At the TASK level, AuYCaGe (F-43m) shows a mean density of states in a window of roughly ±0.2 eV centred on EF of 0.185 states/eV per atom and an avg. Fermi velocity vF of 4.771 10⁵ m/s.
At the r²SCAN+SOC level, ZnCaBa (110) (P4/nmm) (8.1 Å film) shows a mean density of states in a window of roughly ±0.2 eV centred on EF of 1.007 states/eV per atom.
At the optPBE-vdW level, Sn4CuTi (101) (P4/mcc) (8.4 Å film) shows a mean density of states in a window of roughly ±0.2 eV centred on EF of 0.774 states/eV per atom.
According to LDA, a (10-10)-oriented film of Al2MgB6 (about 14 Å thick ({11-20} on the underlying hexagonal axes), with Sn for the outermost Al) has a mean density of states in a window of roughly ±0.2 eV centred on EF of 0.169 states/eV per atom.
At the GGA-PBEsol level, the (11-20) surface of BaAgBi (P-6m2) (7.3 Å film) shows a mean density of states in a window of roughly ±0.2 eV centred on EF of 0.250 states/eV per atom.
At the SOGGA level, the (010) surface of ScHf2Zr3N6 (C2/m) (9.6 Å film) shows a mean density of states in a window of roughly ±0.2 eV centred on EF of 0.403 states/eV per atom.
At the WC level, InRuZr (Cmcm) shows a mean density of states in a window of roughly ±0.2 eV centred on EF of 0.714 states/eV per atom.
At the GGA-PBEsol level, Al5Co2Rh2Ru (010) (Cm) (4.1 Å film) shows a mean density of states in a window of roughly ±0.2 eV centred on EF of 0.806 states/eV per atom, a spin polarisation near the Fermi level of -32.63 % and a max. atomic spin moment ms of 1.174 μ_B.